Simulation summary

| Crystal | Symmetry | System | Method | Remark | Result | experimental value |
|---|---|---|---|---|---|---|
| thortveitite-type In2Ge2O7 | C2/m, monoclinic | - | DFT (LDA) | - | theoretical bandgap 1.52 eV | band gap = 4.43 eV |
| MnP-type CrP(001) | - | 11.8 Å film | DFT-PBEsol | doubtful | electron work function 4.89 eV | - |
| CuCrSe2 | R3m | (11-20) surface, 5.5 Å film | DFT-PBE | - | net magnetization 0.75 μB/atom | - |
| GaP(110) | - | 15.4 Å film | HSE06@PBE | - | theoretical smallest valence-to-conduction band gap at the same k-point 2.409 eV | bulk GaP (zincblende, F-43m): smallest direct gap = 2.78 eV (300 K, at zone centre) |
| Pb2ZrNbO6 | Fm-3m, cubic | - | DFT (LDA) | doubtful: it includes the strain energy of another functional's geometry | E_f -2.53 eV/atom | - |
| beta-NaS(11-20) | - | 11.3 Å film | HSE06@PBE | - | theoretical smallest valence-to-conduction band gap at the same k-point 2.278 eV | - |
| MnVFe2Co2Si2 | P-4m2, tetragonal | - | RPBE | - | electronic density of states near the Fermi level (within about 0.4 eV) 0.496 states/eV per atom; spin polarisation in the vicinity of the Fermi level 78.17 %; highest spin magnetic moment among all atomic sites 3.138 μ_B | - |
| TiRuTe(110) | F-43m, cubic | 4.3 Å film | DFT-r2SCAN | - | surface energy per unit area 1.35 J/m2 | - |
| LiAg2Ge(110) | Fm-3m, cubic | 4.5 Å film | DFT-PBEsol | - | electronic density of states near the Fermi level (within about 0.2 eV) 0.341 states/eV per atom | - |
| Pb4Se3Te | R-3m, rhombohedral | neutral selenium-on-tellurium antisite defect (Se_{Te}), 32-atom cell, from the pure elements | DFT-r2SCAN | doubtful: it includes the strain energy of another functional's geometry | formation energy E_f -0.42 eV | - |
| rock-salt ZrC | Fm-3m | (110) surface, 9.9 Å film | DFT (LDA) | - | electronic density of states near the Fermi level (within about 0.2 eV) 0.347 states/eV per atom | - |
| AlGaCl6 | - | substitutional lead on the gallium site (Pb_{Ga}) in a sheet, 1 in 4 | SevenNet-l3i5 (machine-learned potential) | - | substitution energy E_sub 0.88 eV | - |
| Cd3Zn2S3Se2(11-20) | R3m, rhombohedral | 4.1 Å film | DFT (LDA) | doubtful: it includes the strain energy of another functional's geometry | surface energy per unit area 0.50 J/m2 | - |
| HfZrO4 | Cmmm | (010) surface, 3.5 Å film | DFT-PBEsol | - | surface energy per unit area 2.08 J/m2 | - |
| M'-type YTaO4(010) | - | 16.3 Å film | DFT-PBEsol | - | nearest-neighbor distance averaged over all atoms 1.966 angstrom; z_max − z_min of the slab's atomic positions 15.43 angstrom; minimum interatomic distance 1.845 angstrom | - |
| Pb6S5Se | P-3m1 | (10-10) surface, 10.9 Å film | MACE-MPA-0 (machine-learned potential) | - | surface energy per unit area 0.29 J/m2 | - |